Simulation summary

| crystal | space group | theory | remark | formation energy [eV per atom] | experiment |
|---|---|---|---|---|---|
| tetragonal Y₂AsO₂ | No. 139 | DFT-LDA | - | -3.0 | - |
| La4Cr4SeS | C2/m | rev-vdW-DF2 | not the ground state; doubtful: it includes the strain energy of another functional's geometry | -0.5 | - |
| RhAg2 | I4/mmm | r²SCAN+rVV10 | - | 0.2 | - |
| Sr4ZnAu | P4/mmm | LAK | doubtful: it includes the strain energy of another functional's geometry | -0.3 | - |
| Ti4SiC2As | P-6m2 | rev-vdW-DF2 | - | -0.9 | - |
| SrB2HfO6 | R-3c | DFT (r2SCAN) | - | -3.2 | - |
| trigonal InGaBP₃ | No. 156 | WC | doubtful: it includes the strain energy of another functional's geometry | 0.0 | - |
| Ca2PtO4 | Pbam | vdW-DF-cx | - | -2.4 | - |
| trigonal CsAgPbF₆ | No. 149 | hybrid DFT (HSE06) | - | -2.1 | - |
| orthorhombic Ba₂SrCaO₈ | No. 71 | DFT-LDA | doubtful: it includes the strain energy of another functional's geometry | -2.1 | - |
| Te4AsP3Se2 | Cm | optB86b-vdW | - | 0.1 | - |
| tetragonal KNaCdSnS₄ | No. 82 | SCAN+rVV10 | - | -1.0 | - |
| rhombohedral In₆NP₄As | No. 146 | hybrid DFT (HSE06) | - | -0.2 | - |
| hexagonal TaNb₄N₅ | No. 187 | DFT (r2SCAN) | - | -1.3 | - |
| tetragonal MgScTi₂N | No. 123 | PET-MAD-S 1.6 (machine-learned potential) | - | -0.8 | - |
| trigonal Pb₂CdSe₂Te | No. 156 | hybrid DFT (HSE06) | - | -0.5 | - |
| AuZn | Pmma | hybrid DFT (HSE06) | doubtful | -0.3 | AuZn (Pm-3m): formation enthalpy -46.1 kJ/mol (298 K) |
| K2NiF4-type Rb2MgF4 | I4/mmm | hybrid DFT (HSE06) | - | -3.2 | - |
| monoclinic Ge₂TiF₈ | No. 12 | r²SCAN+rVV10 | - | -2.9 | - |
| rhombohedral GaB₄N₄P | No. 160 | hybrid DFT (HSE06) | - | -0.5 | - |
| trigonal Ge₃S₂Se₄ | No. 164 | TM | doubtful: it includes the strain energy of another functional's geometry | -0.2 | - |
| normal spinel magnesium orthostannate | No. 227 | DFT-LDA | doubtful: it includes the strain energy of another functional's geometry | -2.6 | - |
| rhombohedral Ga₂Al₅As₂Sb₅ | No. 160 | vdW-DF3-opt2 | doubtful: it includes the strain energy of another functional's geometry | -0.2 | - |
| orthorhombic Ba₂SnF₆ | No. 71 | r²SCAN+rVV10 | - | -3.6 | - |